Computed values

compound	symmetry	measured	functional	result
Cs₂K₄Fe₂O₅	C2/m	-	PBE	volumetric mass density 3.58 g/cc; energy relative to the most stable decomposition products -14 meV per atom; atomization energy per atom 3.58 eV/atom
LiLaCdAs₂	P-3m1	-	r2SCAN	volumetric mass density 5.63 g/cc; energy relative to the most stable decomposition products 27 meV per atom; atomization energy per atom 3.53 eV/atom
AlB2-type ytterbium diboride	-	density 9.47 g/cm³ (hexagonal, theoretical (X-ray) density)	r2SCAN	volumetric mass density 9.32 g/cc; energy relative to the most stable decomposition products 14 meV per atom; atomization energy per atom 5.30 eV/atom; electronic density of states at the Fermi level N(EF) 1.57 per eV per atom
TlAgSe	Pnma	density 8.93 g/cm³ (TiNiSi type, X-ray diffraction)	r2SCAN+rVV10	volumetric mass density 8.99 g/cc; energy relative to the most stable decomposition products -17 meV per atom; atomization energy per atom 3.05 eV/atom
iron orthotantalate	I4₁md	-	PBE	volumetric mass density 7.35 g/cc; energy relative to the most stable decomposition products 46 meV per atom; atomization energy per atom 6.40 eV/atom
Li₆Ni₁₃Si₆O₃₂	P-1	-	r2SCAN+U	volumetric mass density 4.82 g/cc; electronic density of states at the Fermi level N(EF) 0.24 per eV per atom
beta-trilithium phosphate	-	density 2.46 g/cm³ (lithiophosphate, measured specific gravity)	r2SCAN	volumetric mass density 2.50 g/cc; energy relative to the most stable decomposition products -152 meV per atom; atomization energy per atom 5.01 eV/atom
Ca3GeN3	R-3	-	r2SCAN	volumetric mass density 3.45 g/cc; energy relative to the most stable decomposition products -3 meV per atom; atomization energy per atom 4.49 eV/atom
(AsBr2Cl2)(BrCl2)	Cmm2	-	r2SCAN+D4	volumetric mass density 2.82 g/cc
NiTaTe₂	Pmna	-	r2SCAN+rVV10	volumetric mass density 9.07 g/cc; energy relative to the most stable decomposition products -5 meV per atom; atomization energy per atom 4.98 eV/atom; electronic density of states at the Fermi level N(EF) 0.41 per eV per atom
CdMn2O4	I41/amd	-	r2SCAN+U	volumetric mass density 5.66 g/cc; energy relative to the most stable decomposition products -26 meV per atom
MnV₃O₄	I4/mmm	-	r2SCAN+U	volumetric mass density 5.51 g/cc; energy relative to the most stable decomposition products 36 meV per atom
LaRuSi	P4/nmm	-	r2SCAN	volumetric mass density 6.86 g/cc; energy relative to the most stable decomposition products -38 meV per atom; atomization energy per atom 5.81 eV/atom; electronic density of states at the Fermi level N(EF) 0.73 per eV per atom
Er₃Pd₂Al₃Si	P-62m	-	PBE	volumetric mass density 7.72 g/cc; electronic density of states at the Fermi level N(EF) 0.36 per eV per atom
manganese(III) sulphate	Pbcn	Mn2(SO4)3 (phase not stated): density 3.24 g/cm³ (given as specific gravity)	r2SCAN+U	volumetric mass density 3.08 g/cc
Na₂Be₅As₄	Cm	-	PBE	volumetric mass density 3.54 g/cc; energy relative to the most stable decomposition products 53 meV per atom; atomization energy per atom 3.19 eV/atom
Sc₂TiB₅C	Amm2	-	r2SCAN+rVV10	volumetric mass density 4.12 g/cc; atomization energy per atom 6.76 eV/atom; electronic density of states at the Fermi level N(EF) 0.179 per eV per atom
Ce₃PbB	Pm-3m	-	r2SCAN	volumetric mass density 7.68 g/cc; energy relative to the most stable decomposition products 136 meV per atom; atomization energy per atom 4.56 eV/atom; electronic density of states at the Fermi level N(EF) 1.23 per eV per atom
Gd₃AgGa₅	R32	-	r2SCAN	volumetric mass density 8.06 g/cc; energy relative to the most stable decomposition products 26 meV per atom; atomization energy per atom 3.88 eV/atom; electronic density of states at the Fermi level N(EF) 0.42 per eV per atom
BaMnAs₂	P2₁/m	-	r2SCAN	volumetric mass density 5.53 g/cc; energy relative to the most stable decomposition products 26 meV per atom; atomization energy per atom 3.71 eV/atom; electronic density of states at the Fermi level N(EF) 0.10 per eV per atom
Li4BeP2	P-4m2	-	LAK	volumetric mass density 1.84 g/cc; energy relative to the most stable decomposition products 171 meV per atom
calcium thioaluminate	Pc	-	r2SCAN+rVV10	volumetric mass density 2.26 g/cc; energy relative to the most stable decomposition products 75 meV per atom; atomization energy per atom 4.71 eV/atom
Sc₃Be₃Si₂B	P-62m	-	PBE	volumetric mass density 3.08 g/cc; energy relative to the most stable decomposition products 209 meV per atom; atomization energy per atom 4.70 eV/atom; electronic density of states at the Fermi level N(EF) 0.41 per eV per atom
Cu₂GeO₄	P2/m	-	r2SCAN	volumetric mass density 6.17 g/cc; energy relative to the most stable decomposition products 50 meV per atom; atomization energy per atom 4.45 eV/atom